First-principles data

- C18H10CrN2O6 (#2): r2SCAN+rVV10 chromium electric field gradient (Vzz) 0.71 ×10²¹ V/m², quadrupole asymmetry parameter for chromium 0.86, Cr NQCC (absolute value) 2.56 MHz, highest-frequency Cr NQR line 1.43 MHz
- CsF6Se (#166): DFT (r2SCAN) cesium electric field gradient (Vzz) 1.38 ×10²¹ V/m², quadrupole asymmetry parameter for cesium 0.00, Cs NQCC (absolute value) 0.114 MHz, highest-frequency Cs NQR line 0.024 MHz, selenium electric field gradient (Vzz) -0.22 ×10²¹ V/m², quadrupole asymmetry parameter for selenium 0.00
- Ac2CrInS6 (#14): DFT (r2SCAN) indium electric field gradient (Vzz) 4.29 ×10²¹ V/m², quadrupole asymmetry parameter for indium 0.63, In NQCC (absolute value) 80.1 MHz, highest-frequency In NQR line 12.9 MHz, chromium electric field gradient (Vzz) 2.24 ×10²¹ V/m², quadrupole asymmetry parameter for chromium 0.16
- AgBa3F7 (#63): DFT (r2SCAN) silver electric field gradient (Vzz) 4.46 ×10²¹ V/m², quadrupole asymmetry parameter for silver 0.75
- Ca2Ge2O10TiZr (#2): DFT (r2SCAN) germanium electric field gradient (Vzz) 3.85 ×10²¹ V/m², quadrupole asymmetry parameter for germanium 0.92, Ge NQCC (absolute value) 18.3 MHz, highest-frequency Ge NQR line 2.82 MHz
- Sr2La2MgMnO8 (P4/mmm): r2SCAN+U strontium electric field gradient (Vzz) -6.65 ×10²¹ V/m², quadrupole asymmetry parameter for strontium 0.00, Sr NQCC (absolute value) 49.1 MHz, highest-frequency Sr NQR line 8.18 MHz, lanthanum electric field gradient (Vzz) -2.74 ×10²¹ V/m², quadrupole asymmetry parameter for lanthanum 0.00
- LaSb2Zr (#166): r2SCAN+rVV10 lanthanum electric field gradient (Vzz) 1.84 ×10²¹ V/m², quadrupole asymmetry parameter for lanthanum 0.00, La NQCC (absolute value) 9.17 MHz, highest-frequency La NQR line 1.97 MHz, zirconium electric field gradient (Vzz) -2.26 ×10²¹ V/m², quadrupole asymmetry parameter for zirconium 0.00
- AlN3Ti4 (#194): DFT (r2SCAN) aluminum electric field gradient (Vzz) -4.03 ×10²¹ V/m², quadrupole asymmetry parameter for aluminum 0.00, Al NQCC (absolute value) 14.3 MHz, highest-frequency Al NQR line 4.29 MHz
- F6HgMgPb (#163): DFT (r2SCAN) fluorine electric field gradient (Vzz) -5.88 ×10²¹ V/m², quadrupole asymmetry parameter for fluorine 0.72
- TlGeCl2F (P21/m): r2SCAN+rVV10 thallium electric field gradient (Vzz) 3.51 ×10²¹ V/m², quadrupole asymmetry parameter for thallium 0.65, germanium electric field gradient (Vzz) -15.2 ×10²¹ V/m², quadrupole asymmetry parameter for germanium 0.11, Ge NQCC (absolute value) 72.2 MHz, highest-frequency Ge NQR line 12.0 MHz
- BiFMoO4 (#14): DFT (r2SCAN) bismuth electric field gradient (Vzz) -9.30 ×10²¹ V/m², quadrupole asymmetry parameter for bismuth 0.15, Bi NQCC (absolute value) 94.9 MHz, highest-frequency Bi NQR line 15.8 MHz, molybdenum electric field gradient (Vzz) 3.74 ×10²¹ V/m², quadrupole asymmetry parameter for molybdenum 0.97
- ZrTiNi2 (Amm2): DFT (r2SCAN) zirconium electric field gradient (Vzz) 4.74 ×10²¹ V/m², quadrupole asymmetry parameter for zirconium 0.57, Zr NQCC (absolute value) 20.2 MHz, highest-frequency Zr NQR line 5.73 MHz, titanium electric field gradient (Vzz) -0.69 ×10²¹ V/m², quadrupole asymmetry parameter for titanium 0.82
- Zr4C2PS (P-6m2): DFT (r2SCAN) carbon electric field gradient (Vzz) 0.35 ×10²¹ V/m², quadrupole asymmetry parameter for carbon 0.00, phosphorus electric field gradient (Vzz) -0.58 ×10²¹ V/m², quadrupole asymmetry parameter for phosphorus 0.00, sulfur electric field gradient (Vzz) 2.23 ×10²¹ V/m², quadrupole asymmetry parameter for sulfur 0.00
- As2Au3Cs2K (#166): r2SCAN+rVV10 cesium electric field gradient (Vzz) 2.27 ×10²¹ V/m², quadrupole asymmetry parameter for cesium 0.00, Cs NQCC (absolute value) 0.188 MHz, highest-frequency Cs NQR line 0.040 MHz, potassium electric field gradient (Vzz) -1.43 ×10²¹ V/m², quadrupole asymmetry parameter for potassium 0.00
- In3Mg2Rh (#51): DFT (r2SCAN) rhodium electric field gradient (Vzz) 4.30 ×10²¹ V/m², quadrupole asymmetry parameter for rhodium 0.85
- Ca3Ag5 (P-62m): DFT (r2SCAN) calcium electric field gradient (Vzz) 1.40 ×10²¹ V/m², quadrupole asymmetry parameter for calcium 0.62, Ca NQCC (absolute value) 1.38 MHz, highest-frequency Ca NQR line 0.283 MHz